DFT results

Task: estimate the rev-vdW-DF2 result for the reaction Rh(CH2CHCH2)* + H* → Rh* + CH3CHCH2* on Al/Rh-terminated RhAl(110) (remark: this method puts whole depositions too far uphill).
Answer: reaction energy at infinite separation of the adsorbed species 0.40 eV

Q: What does HSE06-D3(BJ)//r²SCAN+rVV10 give for the reaction SiH3CH3(g) → SiH2CH3* + H* (dissociative adsorption) at two neighbouring rebonded atoms at a step's foot (bare Si and bare Si) on clean Si(001)-(2×1) with rebonded SB steps (A = 4.73 nm² per surface cell) (remark: not checked against measurements; a structure isn't fully relaxed; the steps were kept buckled, though a level form with spins is lower in some methods)?
A: The ΔE_rxn from the separated reactants to the product is -2.58 eV.

Task: estimate the RPBE//r²SCAN+rVV10 result for the etch step (*O)2Si(CH3)2 + HF(g) → (*O)SiF(CH3)2 + *OH (HF breaking the Si-O back bond) on a-SiO2 with 4.1 Si-CH3 groups/nm² (attack on the 1.65 Å bond of the Si with pre-reaction bonds to O (1.64, 1.65 Å) and C (1.84, 1.85 Å), in a cell of 1.45 nm²) (remark: not checked against measurements; may include the release of crowding strain; one patch of a glass that a learned potential made; one site of one small amorphous model).
Answer: reaction energy ΔEr (product relative to isolated reactants) -0.24 eV

Q: What does rev-vdW-DF2 give for the dissociation of adsorbed CH4 into adsorbed CH3 and H on the Al/Ir-terminated IrAl(110) surface (remark: not checked against measurements)?
A: The reaction energy at infinite separation of the adsorbed species is -0.08 eV.

Task: estimate the r²SCAN+rVV10 result for the reaction Ru(dmbd)(CO)3 → Ru(dmbd)(CO)3* (between the inhibitors; Ru(dmbd)(CO)3 = tricarbonyl(2,3-dimethylbutadiene)ruthenium) at a full inhibitor layer of aniline (bound by aniline → C6H6N* + ½ H2; 1.9 per nm²) on clean Ru(0001) (A = 1.57 nm² per cell) (remark: not checked against measurements; other bonds change too).
Answer: energy change of reaction from isolated reactants to adsorbed products -3.81 eV

Q: What does optB88-vdW//rev-vdW-DF2 give for HCOOH* → HCOO* + H* on Mo(110) precovered with 10.7 F/nm² (in-plane cell area 1.12 nm²) (remark: not checked against measurements; the layer rearranges into a higher form than its reference, and a lower one may exist; the layer has a lower arrangement that the search missed)?
A: The reaction energy at infinite separation of the adsorbed species is -1.00 eV.

Q: What does PBE0-D3(BJ) on r²SCAN+rVV10 geometries give for the reaction Si-CH3 + CH3OH → Si-OCH3 + CH4 of one molecule with one Si-CH3 bond in hydrogenated amorphous silicon carbon nitride (SiCN:H) with 39 at.% H (model composition Si36N22C28H54) (attack at the Si of one SiN2C2 unit, 1.87 Å bond picked for low saddle-point energy, leaving C attached to 3 H and 1 Si at 109°, 110° and 114° to this bond) (remark: the same calculation in r2SCAN+rVV10 missed its lab check on reaction energies; the glass is a bond-switching model)?
A: The overall reaction energy from the separated molecule and glass to the reacted glass and gaseous by-product (negative if exothermic) is -1.43 eV.

Q: What does r²SCAN+rVV10//rev-vdW-DF2 give for CCHCO* → CHC* + CO* on CH3C/Ir(111) (CH3C precoverage = 4.8 nm⁻²) (in-plane cell area 1.03 nm²) (remark: not checked against measurements)?
A: The reaction energy at infinite separation of the adsorbed species is -0.17 eV.

Q: What does rev-vdW-DF2 give for the reaction SiH3SiH2* → SiH3* + SiH2* on Si-terminated tetragonal MoSi2(112) (remark: not checked against measurements)?
A: The reaction energy at infinite separation of the adsorbed species is -0.49 eV.

Q: What does r²SCAN+rVV10//rev-vdW-DF2 give for TiCl3* → TiCl2* + Cl* on the Al-terminated Al3Ti(110) surface (remark: this method puts whole depositions too far uphill; may include the slab's own magnetism)?
A: The reaction energy at infinite separation of the adsorbed species is 0.30 eV.

Q: What does r²SCAN+rVV10//rev-vdW-DF2 give for the dissociation step O2* → 2O* on the silicon-terminated (011) surface of IrSi (indexed with b < a < c) (remark: not checked against measurements)?
A: The reaction energy at infinite separation of the adsorbed species is -2.51 eV.

Q: What does rev-vdW-DF2 on r²SCAN+rVV10 geometries give for the reaction Hf-O + NH3 → Hf-NH2 + H-O of one molecule with one Hf-O bond in amorphous HfSiO4 (at one 1.97 Å bond picked for a low transition state and for a low product, with the attacked Hf bonded to 6 O, and the leaving O to 2 Hf at an angle of 107° to the bond) (remark: the same calculation in r2SCAN+rVV10 missed its lab check on reaction energies; a learned potential made the glass; other bonds change too; the search is unsure in glasses with a metal; the attacked bond doesn't fully break)?
A: The energy change on reaction, starting from the free gas and the gas-free glass (negative when favoured) is -0.84 eV.

Task: estimate the rev-vdW-DF2 result for CHNH2* → CNH2* + H* on Cu(111) (remark: not checked against measurements).
Answer: reaction energy at infinite separation of the adsorbed species 0.13 eV

Q: What does RPBE//rev-vdW-DF2 give for the SiF2* → SiF* + F* step on the Si-terminated PtSi(011) slab (axes b < a < c) (remark: not checked against measurements)?
A: The reaction energy at infinite separation of the adsorbed species is -0.28 eV.

Task: estimate the optB88-vdW//r²SCAN+rVV10 result for the reaction O-H* + Hf(NMe2)4 → O-Hf(NMe2)3* + HNMe2 (Hf(NMe2)4 = tetrakis(dimethylamido)hafnium) at a full inhibitor layer of acetic acid (bound by AcOH + OH* → C2H3O2* + H2O; 4.1 per nm²), less one molecule per cell, on a-TiO2 with a surface OH coverage of 4.1 per nm² (A = 1.46 nm² per cell) (remark: not checked against measurements; one patch of a glass that a learned potential made).
Answer: energy change of reaction from isolated reactants to adsorbed products -2.66 eV and overall energy change of reaction from isolated reactants to isolated products -1.90 eV

Q: What does r²SCAN+rVV10//rev-vdW-DF2 give for bond cleavage in C2H5* yielding C2H4* + H* on ε-TaN(10-11) terminated by N atoms (remark: not checked against measurements)?
A: The reaction energy at infinite separation of the adsorbed species is -0.86 eV.